Simulation summary

HSE06 run on Si-I, Ru interstitial, charge 0, spin 1, about Td symmetry, nucleus: Si with 4 Si at 2.35 to 2.39 Å and 1 Ru at 2.74 Å, 2.74 Å from the atom with the most spin, mean of 6 alike (remark: the isotropic part lacks core polarization) finished: Fermi-contact hyperfine coupling a for silicon-29 = -0.80 MHz, b(²⁹Si) (A∥ = a + 2b) = 0.47 MHz
PBEsol on HSE06 geometries run on β-Si3N4 (space group P63/m), P on Si's site, charge 0, spin 1/2, about C1 symmetry, nucleus: Si with 4 N at 1.72 to 1.74 Å, 3.15 Å from the atom with the most spin (remark: this charge is never the stable one; the isotropic part lacks core polarization) finished: Fermi-contact hyperfine coupling a for silicon-29 = -137 MHz, b(²⁹Si) (A∥ = a + 2b) = -7.76 MHz
PBEsol on HSE06 geometries run on 4H-SiC, O replacing C neighboring a Si vacancy, 4H polytype, charge +1, spin 3/2, on the hexagonal site of C and the quasi-cubic site of Si, about Cs symmetry, nucleus: Si with 4 C at 1.85 to 1.89 Å, 1.85 Å from the atom with the most spin, mean of 4 alike (remark: a state with opposed spins is lower; not HSE06's ground state; the isotropic part lacks core polarization) finished: Fermi-contact hyperfine coupling a for silicon-29 = 8.02 MHz, b(²⁹Si) (A∥ = a + 2b) = 0.17 MHz
PBEsol on HSE06 geometries run on sinoite (Si2N2O), Si vacancy, charge +1, spin 1/2, about C1 symmetry, nucleus: Si with 1 O at 1.64 Å and 3 N at 1.70 to 1.72 Å, 1.64 Å from the atom with the most spin (remark: the state is in doubt; the isotropic part lacks core polarization) finished: Fermi-contact hyperfine coupling a for silicon-29 = 36.8 MHz, b(²⁹Si) (A∥ = a + 2b) = -0.81 MHz